Computed values

Zr2HfN3 [Pmmn, No. 59], sodium incorporated on the hafnium sublattice (Na_Hf), 1 out of 4 by PET-OMat-S (machine-learned potential) => ΔE_sub 2.02 eV
Mo3W4 [I4/mmm, No. 139], (001) facet, 11.0 Å slab by r2SCAN+SOC (remark: doubtful: it includes the strain energy of another functional's geometry) => specific surface energy 4.33 J/m^2
CsPbCl3 [Amm2] by DFT-PBE => enthalpy of formation -1.57 eV per atom
MoSiC2 [P3m1, No. 156], (11-20) facet, 4.6 Å slab by DFT-PBEsol => workfunction 4.58 eV
LuYSi2O7 [C2, No. 5] by SevenNet-l3i5 (machine-learned potential) => elastic-constant Debye temperature TD 498.8 K
Cd3S2Se [P3m1, No. 156], (11-20) facet, 6.4 Å slab by DFT-PBE => calculated band-gap energy 1.64 eV
CSi2 [P-3m1, No. 164] by DFT-PBEsol => density of states N(E) averaged over approximately EF ± 0.4 eV 0.227 states/eV per atom
tin disulfide (SnS2) [Fd-3m, No. 227], (001) facet, 7.8 Å slab by PBE+D3 (remark: doubtful: it includes the strain energy of another functional's geometry) => specific surface energy 0.45 J/m^2